Simulation summary

Crystal; Symmetry; Functional; Electrical resistivity at 300 K [μΩ cm]
orthorhombic In3SbTe2 (indium antimony telluride); Immm, orthorhombic; PBEsol + SOC; 16.0